Computed values

Within HSEsol, Pt4Ni5 in #139 (remark: doubtful: the cells may be in different spin or electronic states, so their differences needn't come from the stated change) is found to have a net magnetization of 0.70 Bohr magnetons per atom.